Computed values

Within r2SCAN+rVV10, with independent particles, Zn$_{4}$In$_{15}$GaO$_{4}$N$_{16}$ [P1, #1] is found to have a film's extinction coefficient k at 193 nm of 1.03 and a film's refractive index n at 193 nm of 1.99.
intermetallic Ca$_{6}$MgPd$_{2}$ [Immm, #71] was studied in r2SCAN, with independent particles, where its film's extinction coefficient k at 193 nm equals 1.25 and its film's refractive index n at 193 nm equals 0.84.
Within r2SCAN with the gap of HSE06, with independent particles, LiSr4Mg7ON7 [P3m1] is found to have a film's extinction coefficient k at 193 nm of 1.24 and a film's refractive index n at 193 nm of 2.18.
Within r2SCAN with the gap of HSE06, with independent particles, SrZnOSe [R3m, #160] is found to have a film's extinction coefficient k at 193 nm of 1.31 and a film's refractive index n at 193 nm of 2.26.
Within r2SCAN+rVV10 with the gap of HSE06, with independent particles, Hg$_{3}$As$_{4}$O$_{8}$ [P2$_{1}$/c, #14] is found to have a film's extinction coefficient k at 193 nm of 1.03 and a film's refractive index n at 193 nm of 2.04.
Ba$_{2}$Fe$_{4}$OS$_{5}$ [Pmm2, #25] was studied in r2SCAN with the gap of HSE06, with independent particles, where its film's extinction coefficient k at 193 nm equals 0.76 and its film's refractive index n at 193 nm equals 2.18.
the magnesium nickel vanadium oxide MgNi$_{2}$V$_{2}$O$_{8}$ [Cmce, #64] was studied in r2SCAN with the gap of HSE06, with independent particles, where its film's extinction coefficient k at 193 nm equals 1.31 and its film's refractive index n at 193 nm equals 2.55.
YMgScS4 [Imma] was studied in r2SCAN with the gap of HSE06, with independent particles, where its film's extinction coefficient k at 193 nm equals 1.33 and its film's refractive index n at 193 nm equals 2.53.
the lanthanum scandium oxide La$_{2}$Sc$_{2}$O$_{5}$ [Imma, #74] was studied in r2SCAN, with independent particles, where its film's extinction coefficient k at 193 nm equals 1.18, its film's refractive index n at 193 nm equals 2.38 and its thickness for an optical density of 3 at 193 nm equals 88 nm.
NaLiYScSeS$_{3}$ [R3m, #160] was studied in r2SCAN with the gap of HSE06, with independent particles, where its film's extinction coefficient k at 193 nm equals 1.14 and its film's refractive index n at 193 nm equals 2.21.
Ni2Nb3SbO12 [Cmm2] was studied in r2SCAN+U with the gap of HSE06, with independent particles, where its film's extinction coefficient k at 193 nm equals 1.31 and its film's refractive index n at 193 nm equals 2.10.
the cobalt ruthenium nitride CoRuN$_{2}$ [I$\bar{4}$2d, #122] was studied in r2SCAN, with independent particles, where its film's extinction coefficient k at 193 nm equals 1.66 and its film's refractive index n at 193 nm equals 1.26.
Within r2SCAN with the gap of HSE06, with independent particles, the manganese tin nitride MnSnN$_{2}$ [Pna2$_{1}$, #33] is found to have a film's extinction coefficient k at 193 nm of 1.09 and a film's refractive index n at 193 nm of 2.49.
Al$_{4}$Ti$_{3}$SnTa$_{2}$Nb$_{2}$O$_{24}$ [Pm, #6] was studied in r2SCAN with the gap of HSE06, with independent particles, where its film's extinction coefficient k at 193 nm equals 1.15 and its film's refractive index n at 193 nm equals 2.23.
Within r2SCAN with the gap of HSE06, with independent particles, the strontium tantalum nitride SrTa$_{2}$N$_{4}$ [P2$_{1}$, #4] is found to have a film's extinction coefficient k at 193 nm of 1.20 and a film's refractive index n at 193 nm of 2.22.
Within r2SCAN with the gap of HSE06, with independent particles, marshite (copper monoiodide) is found to have a film's extinction coefficient k at 193 nm of 1.06 and a film's refractive index n at 193 nm of 2.15.